First-principles data

a free-standing (0001) film of 6 cation layers cut from wurtzite (P63mc) ZnO, 2×2 cell, with 3 × (Cl⁻ added on the positive face and H⁺ added on the negative face) per 36 Å² cell by r²SCAN+rVV10 (remark: not checked against measurements) → average M–O_3c bond length on the negative polar face 1.91 angstrom, mean Bader charge on O atoms coordinated to 3 cations on the negatively poled surface -1.26 e, mean metal–OH distance for OH bonded to 3 metal atoms at the negative polar face 2.05 angstrom, avg. Bader partial charge of OH (bound to 3 cations, negative polar surface) -0.72 e
unsupported (001) nanosheet comprising 6 cationic layers of orthorhombic Pca21-HfO2, polar axis c, with 3 H2O taken up on each face per 26 Å² cell, faces named by its polarization as cut by r²SCAN+rVV10 (remark: not checked against measurements; the film left that phase as it relaxed, and what it became depends on the search) → mean M–(μ_3-O) bond distance on the face with positive bound charge 2.07 angstrom, average Bader charge on O atoms bonded to 3 cations at the positively polarized surface -1.29 e
isolated ZrO2(111) slab of 5 cation planes built from the cubic P-43m phase, at -4.5% biaxial strain, bare, held to its symmetry by r²SCAN+rVV10 (remark: not checked against measurements; keeps its phase only while its symmetry is held) → mean M–(μ_3-O) bond distance on the face with positive bound charge 2.15 angstrom, average Bader charge on O atoms bonded to 3 cations at the positively polarized surface -1.33 e, mean M–(μ_4-O) bond distance on the face with positive bound charge 2.17 angstrom, average Bader charge on O atoms bonded to 4 cations at the positively polarized surface -1.35 e